Computed values

Crystal & Space group & Method & Bulk modulus K [GPa] \\
\hline
pyrite-type nickel diselenide & Pa-3 & r²SCAN & 77 \\